Computed values

When Ba-site Sr in BaSn5 in P6/mmm, hexagonal (16.7% Sr) is calculated with r2SCAN (remark: doubtful), the density of states N(E) averaged over approximately EF ± 0.4 eV is 0.447 states/eV per atom.
When O-site N (site 2 of 2) in Sr2Co2O5 in P4/mmm, tetragonal (10% N) is calculated with WC, the density of states N(E) averaged over approximately EF ± 0.4 eV is 0.575 states/eV per atom, the DOS spin polarization near EF is -52.32 %, the total spin moment per cell is 10.43 Bohr magnetons and the maximum site-projected spin moment is 2.018 Bohr magnetons.
We ran PBEsol on cupric ferrite in I41/amd, tetragonal and found that its density of states N(E) averaged over approximately EF ± 0.4 eV is 0.802 states/eV per atom, its DOS spin polarization near EF is -86.79 % and its maximum site-projected spin moment is 1.326 Bohr magnetons.
We ran PBE on Pd-site Au in RuPd2NiGe2 in P-4m2, tetragonal (1 in 8) (remark: doubtful) and found that its density of states N(E) averaged over approximately EF ± 0.4 eV is 0.665 states/eV per atom.
We ran PBEsol on dititanium carbide in Fd-3m, cubic and found that its density of states N(E) averaged over approximately EF ± 0.4 eV is 0.527 states/eV per atom.
We ran r2SCAN on neutral O in an interstitial position in VNbC2 in R-3m, rhombohedral (28-atom cell) and found that its density of states N(E) averaged over approximately EF ± 0.4 eV is 0.401 states/eV per atom.
We ran PBE on a neutral C vacancy in TaVC in P3m1, trigonal (27-atom cell) and found that its density of states N(E) averaged over approximately EF ± 0.4 eV is 0.650 states/eV per atom.
We ran PBE on a neutral Cu vacancy in CoCuSi4 in R-3m, rhombohedral (24-atom cell) and found that its density of states N(E) averaged over approximately EF ± 0.4 eV is 0.316 states/eV per atom.
We ran LDA on Ni-site Au in nickel monosilicide in Pmmn, orthorhombic (1 in 16) and found that its density of states N(E) averaged over approximately EF ± 0.4 eV is 0.338 states/eV per atom.
When a neutral Ta vacancy in TaWS2Se2 in P3m1, trigonal (24-atom cell) is calculated with r2SCAN, the density of states N(E) averaged over approximately EF ± 0.4 eV is 0.246 states/eV per atom.
When neutral B in an interstitial position in elemental ruthenium in Fm-3m, cubic (36-atom cell) is calculated with r2SCAN, the density of states N(E) averaged over approximately EF ± 0.4 eV is 0.985 states/eV per atom.
When C substituting for N (next to 2 Mo and 4 Ti) in TiMoN in I-4m2 (under +0.8% of biaxial strain in the (001) plane, 25% C) is calculated with RPBE, the density of states N(E) averaged over approximately EF ± 0.4 eV is 0.695 states/eV per atom.
When C-site S (next to 4 Nb and 2 Sc) in Sc2Nb2BC in Cm, monoclinic (1 in 4) is calculated with PBE, the density of states N(E) averaged over approximately EF ± 0.4 eV is 0.598 states/eV per atom.
When Mn2P2As3BrCl2 in Cm, monoclinic is calculated with vdW-DF-cx, the density of states N(E) averaged over approximately EF ± 0.4 eV is 0.223 states/eV per atom, the DOS spin polarization near EF is 17.79 % and the maximum site-projected spin moment is 4.039 Bohr magnetons.
We ran PBE on Se-site Br in palladium diselenide in Pa-3, cubic (1 in 16) and found that its density of states N(E) averaged over approximately EF ± 0.4 eV is 0.592 states/eV per atom.
We ran PBEsol on a neutral Rh-on-Pt antisite in RhPt in R-3m (32-atom cell) and found that its density of states N(E) averaged over approximately EF ± 0.4 eV is 1.545 states/eV per atom.
When C-site P (next to 3 Si and 1 Sn) in Sn2Si3C4Ge in P3m1, trigonal (1 in 16) is calculated with PBE+D3, the density of states N(E) averaged over approximately EF ± 0.4 eV is 0.111 states/eV per atom.
We ran LDA on Ti4CN in C2/m, monoclinic and found that its density of states N(E) averaged over approximately EF ± 0.4 eV is 0.622 states/eV per atom.
We ran optB88-vdW on Si-site In (next to 4 Mo, 5 Si and 1 Ta) in TaWMo2Si8 in Pmmm, orthorhombic (12.5% In) and found that its density of states N(E) averaged over approximately EF ± 0.4 eV is 0.325 states/eV per atom.
When Ag3In3Sn2 in P3m1, trigonal is calculated with PBE, the density of states N(E) averaged over approximately EF ± 0.4 eV is 0.398 states/eV per atom.
We ran PBEsol on Bi2P2Te2S in P2/m, monoclinic and found that its density of states N(E) averaged over approximately EF ± 0.4 eV is 0.384 states/eV per atom.
We ran PBE on Si-site Sb in LaMn2Si2 in I4/mmm, tetragonal (under -1.5% of biaxial strain in the (001) plane, 25% Sb) and found that its density of states N(E) averaged over approximately EF ± 0.4 eV is 0.589 states/eV per atom, its DOS spin polarization near EF is -8.22 %, its total spin moment per cell is 7.572 Bohr magnetons and its maximum site-projected spin moment is 1.982 Bohr magnetons.
We ran r2SCAN on S-site As (5-fold site) in Ba2CuHgS4 in P4/mmm, tetragonal (1 in 16) (remark: doubtful) and found that its density of states N(E) averaged over approximately EF ± 0.4 eV is 0.221 states/eV per atom.
We ran LDA on Co-site Fe in cobalt monotelluride in P63/mmc, hexagonal (25% Fe) (remark: doubtful: the average over energy may be far from the value at the Fermi level itself, and can even change the other way) and found that its density of states N(E) averaged over approximately EF ± 0.4 eV is 0.917 states/eV per atom.
When LuLaPt2Bi2 in R3m, rhombohedral is calculated with PBE, the density of states N(E) averaged over approximately EF ± 0.4 eV is 0.102 states/eV per atom.
When a neutral Nb vacancy (5-fold site) in Nb2S3Te in Pmn21 (24-atom cell) is calculated with vdW-DF-cx, the density of states N(E) averaged over approximately EF ± 0.4 eV is 0.479 states/eV per atom.
When Pt5Al3 in Pbam, orthorhombic is calculated with revTPSS, the density of states N(E) averaged over approximately EF ± 0.4 eV is 0.273 states/eV per atom.
When a neutral In vacancy in ordered In0.5Ga0.5Te in P4/mmm, tetragonal (32-atom cell) is calculated with PBEsol, the density of states N(E) averaged over approximately EF ± 0.4 eV is 0.399 states/eV per atom.
We ran WC on Mo-site Hf (site 4 of 4) in TiTa3Mo4 in Cmm2, orthorhombic (12.5% Hf) and found that its density of states N(E) averaged over approximately EF ± 0.4 eV is 0.945 states/eV per atom.
When NbMoSe3Te in P3m1, trigonal (under +0.8% of biaxial strain in the (0001) plane (on the ordered crystal's own axes)) is calculated with r2SCAN+rVV10 (remark: doubtful), the density of states N(E) averaged over approximately EF ± 0.4 eV is 0.438 states/eV per atom.
We ran LDA on a neutral S vacancy (next to 3 Mo) in MoNbS2Se2 in P3m1, trigonal (24-atom cell) and found that its density of states N(E) averaged over approximately EF ± 0.4 eV is 0.487 states/eV per atom.
When TaSi4C5 in P3m1, trigonal is calculated with PBEsol, the density of states N(E) averaged over approximately EF ± 0.4 eV is 0.217 states/eV per atom.